First-principles data

Calculations on SrCdBiH (#166) (element: Sr) with PBEsol, harmonic yield a DFT-PBEsol per-axis ⟨u²⟩^(1/2) of Sr at T = 298 K of 0.153 angstrom.